PBEsol predicts that NiAs-type CuSn has a density of states within about 0.4 eV of the Fermi level of 0.314 states/eV per atom.

AM05 predicts that Ca substituting for K in K2PtH4 (I4/mmm) (1 in 8) has a theoretical widest gap near the Fermi level of 2.504 eV and a theoretical gap between filled and empty levels of 0.000 eV.

BLYP gives Ni₂Cu₄CoPt (P4/mmm) (remark: doubtful: it includes the strain energy of another functional's geometry) an energy of mixing from PtCoNi6 and PtCoCu6 in the P4/mmm structure of 37.17 meV/atom.

PBEsol+D3 predicts that a two-dimensional (2D) nanosheet of Sn₃MgO₄ (I4mm) (1 monolayer) has a theoretical smallest direct gap of 2.741 eV.

PBEsol gives the Al₂InAs₃ (112̄0) surface (P3m1) (4.1 Å thin film) an ionization potential of 5.49 eV.

Measurements on MoN (phase not stated) find a work function of 5.33 eV (capacitor top electrode material). PBE predicts that a (101̄0)-oriented surface of molybdenum mononitride (MoN) (P6₃/mmc) (12.3 Å thin film) has a work function of 4.53 eV.

PBEsol gives NaBiSSe (R3m) an energy of formation of -0.75 eV per atom.

HSEsol gives PbSn₂S₃ (P3̄m1) (remark: doubtful: the step to a band edge, which was taken from another method's bands, may not hold here) a theoretical band gap of 0.00 eV.

vdW-DF predicts that the L12 NiFe₃ (111) surface (4.0 Å thin film) (remark: doubtful: it includes the strain energy of another functional's geometry) has a surface energy of 1.99 J/m².

PBE gives neutral interstitial indium in AlIn₆ (C2/m) (supercell of 35 atoms, under aluminum-rich conditions) a defect formation energy of 0.62 eV.

PBE+D3(BJ) predicts that neutral interstitial tungsten in W₄S₅Se₃ (P3m1) (36-atom simulation cell) has a largest shift of a host atom of 1.442 Å.

r²SCAN predicts that Al₉Ni₂Ba (P6/mmm) has a density of states within about 0.4 eV of the Fermi level of 0.325 states/eV per atom.